DFT results

RPBE ΔSCF on r2SCAN+rVV10 geometries gives a surface Mo atom (bonded to O and 10 Mo, and to N and C of the adsorbate; 1.1 Å below the adsorbate-free surface's top heavy atom) beside reacted imidazole (split into C3H3N2 (on Mo) and H (on Mo)) on Mo(110), with half a layer of O in threefold hollows (2×1) (coverage 0.89 per nm²) (remark: its lab check passed, but had no case like this; other products may be lower) an E$_B$(Mo 3d5/2) (E$_F$ = 0, calibrated to one experimental line) of 228.19 eV and a XPS chemical shift of Mo 3d5/2 from the substrate component of 0.29 eV.